Computed values

1. MgSn2ZnO4 (Pm, No. 6), neutral V(O) defect (site 1 of 4), 32-atom cell: RS-DDH calculated widest gap in the density of states around E_F 1.686 eV, calculated ε(lowest unoccupied) − ε(highest occupied) 1.686 eV
2. tetragonal perovskite potassium niobium oxide: GGA-PBEsol calculated widest gap in the density of states around E_F 1.566 eV, calculated ε(lowest unoccupied) − ε(highest occupied) 1.566 eV